Computed values

A15 V3Ge (Pm-3n) (+0.5% uniaxial strain along [110]) was studied in DFT (PBEsol), where its average DOS within approximately ±0.2 eV of the Fermi level equals 1.545 states/eV per atom, its strain energy per atom equals -0.087 meV/atom and its longitudinal stress in uniaxial tension (+) or compression (−) equals 0.319 GPa. GaInCu2O4 (P-6m2, #187) was studied in BEEF-vdW, where its ΔEf equals -1.23 eV atom⁻¹. MnY2Mg2S6 (C2/m, #12) was studied in rSCAN, where its magnetization M equals 0.45 μB/atom. Within DFT (PBEsol), InNaGeS4 (I-4, #82) is found to have a ΔEf of -0.65 eV atom⁻¹. BeCdPb2S4 (P3m1, #156) (lattice parameters set to Pb2CdBeSe4 values) was studied in r2SCANh, where its calculated bandgap energy equals 1.76 eV. Within LDA (VWN), Zr4AuCu (I422) is found to have an average DOS within approximately ±0.2 eV of the Fermi level of 1.371 states/eV per atom. Ta2HfGe2 (P4/mbm, #127) (+1% [110] uniaxial strain) was studied in r2SCAN meta-GGA, where its average DOS within approximately ±0.2 eV of the Fermi level equals 0.237 states/eV per atom, its strain energy per atom equals 1.364 meV/atom and its longitudinal stress in uniaxial tension (+) or compression (−) equals 2.466 GPa. C10H8Br2Fe (P2_1, #4) (external pressure of 2 GPa) was studied in HSE06+D3(BJ), where its calculated Eg (direct) equals 4.922 eV. In4NAs3 (P3m1, #156) (+2% [0001] uniaxial strain) was studied in r2SCAN meta-GGA, where its mean transverse strain ε_trans equals -0.521 %. RbSeO2F (P2_1/m, #11) was studied in DFT (PBEsol) (remark: doubtful), where its mh* (harmonic average over directions) equals 3.648 m_0. Within DFT-LDA, 1T-NbSe2 (+2.4% [1-100] uniaxial strain) is found to have an average DOS within approximately ±0.2 eV of the Fermi level of 0.638 states/eV per atom and a mean Fermi speed of 4.260 10⁵ m/s. Zn4Hg3Te7 (R3m, #160) (biaxial ε∥ = -4.5%, (0001) plane) was studied in HSE06 hybrid DFT, where its calculated Eg (direct) equals 0.519 eV. Within rev-vdW-DF2+SOC, Mn5WTi4 (P4/mmm, #123) is found to have an average DOS within approximately ±0.2 eV of the Fermi level of 0.920 states/eV per atom, a largest atomic spin magnetic moment of 0.574 μ_B and a largest absolute orbital contribution to an atom's magnetic moment of 0.012 μ_B. Within r2SCAN meta-GGA, WY2O6 (C2/m, #12) (remark: doubtful) is found to have a mh* (harmonic average over directions) of 2.347 m_0. CsHgScF6 (P312) (on the lattice of CsHgGaF6) was studied in DFT-LDA, where its conduction-band effective mass equals 0.84 m_0. Within GW (G0W0@HSE06), GaAlAu2Se4 (I222, #23) (lattice parameters set to Au2AlGaS4 values) is found to have a calculated bandgap energy of 1.07 eV. Within HSE06 hybrid DFT, K2ZrTiO6 (Cm) (remark: doubtful) is found to have a mh* (harmonic average over directions) of 4.724 m_0. Al3Ti5 (Cmmm, #65) was studied in EAM (force field), where its volume per atom equals 17.6 Å³/atom. PtSrO3 (P6_322, #182) was studied in HSE06 hybrid DFT (remark: doubtful), where its conduction-band effective mass equals 1.71 m_0. V2Se (P4/nmm, #129) was studied in DFT-LDA, where its average DOS within approximately ±0.2 eV of the Fermi level equals 0.835 states/eV per atom. Within r2SCAN+D3(BJ), C10H10F4N2Zn (P2_1/c, #14) is found to have a conduction-band effective mass of 2.58 m_0. Within HSE06 hybrid DFT, Al5RhNi4 (P4/mmm, #123) is found to have a calculated bandgap energy of 0.00 eV. NbK3O8 (I-42m, #121) was studied in DFT (PBEsol), where its lowest optical phonon frequency at Γ (imaginary shown as negative) equals 26.97 cm-1, its average electronic part of the relative permittivity equals 2.810, its polarization-averaged long-wavelength refractive index equals 1.676 and its signed birefringence (nε − nω) equals -0.004. Within r2SCAN meta-GGA, Y6As2Sb3Bi (C2/m, #12) (biaxial ε∥ = -0.5%, (001) plane) is found to have a first-shell As bond distance (max.) of 2.984 Å and a relative change in the (001) interplanar spacing of 0.354 %.